Within DFT (r2SCAN), the (Sr_La–Sr_La) defect complex in rhombohedral LaAlO3 (remark: the host may rearrange around Sr_La–Sr_La(+1)) is found to have a transition level above valence band (+1/0) of 0.00 eV.